With r2SCAN meta-GGA, we obtain for CuAu-I ordered In0.5Ga0.5As in #115 (+1% [001] uniaxial strain) a ΔE vs. the undeformed cell of 0.530 meV per atom and a uniaxial tensile stress (negative in compression) of 0.708 GPa.
Calculations on KRb2Sc3Te6 in #8 with DFT (PBEsol) (remark: doubtful) yield a hole effective mass (harmonic mean over directions) of 0.309 m_0.
Calculations on HfTiSi4 in C2/m with HISS yield a V/N of 14.8 Å³/atom.
With r2SCAN meta-GGA, we obtain for MgHg2S3 in #9 an average electron effective mass of 0.14 m_0.
With DFT (PBEsol), we obtain for RbTaF6 in #225 a theoretical minimum direct energy gap of 6.536 eV.
Calculations on HfTa2 in #187 (same cell size and shape as HfZr2) with DFT (PBEsol) yield an ab-plane ρ × λ of 7.505 10⁻¹⁶ Ω m² and an out-of-plane (c-axis) ρλ product of 19.16 10⁻¹⁶ Ω m².
Calculations on Nb4Li3 in #191 with r²SCAN+rVV10 (remark: doubtful) yield an average DOS within approximately ±0.2 eV of the Fermi level of 1.000 states/eV per atom.
Calculations on ordered Rb1.75Li0.25O in #215 with HSE06 hybrid DFT yield a calculated density of 3.825 g/cm³, a mean nearest-neighbour distance of 2.826 Å, a lattice parameter a of 6.623 Å, a mean bond length at the Li site for 4-fold coordination of 2.737 Å and a mean bond length at the Rb site for 4-fold coordination of 2.889 Å.